{"compound": "(Zn, Mo)-codoped w-GaN with Zn on 12.5% and Mo on 4.17% of cation sites", "system": "cell and ions relaxed to zero stress, single Ga40Zn6Mo2N48 SQS cell", "method": "r2SCAN+rVV10", "remark": "not checked against measurements", "longitudinal sound speed along c at open circuit [km/s]": 7.62}